DFT results

Q: What does DD-r²SCANH give for ThAg2Rb2O4 (C2/m, No. 12)?
A: The calculated band gap is 4.35 eV.

Q: What does DFT-HSE06 give for Ba4Te3O (Pm-3m)?
A: The calculated band gap is 1.87 eV.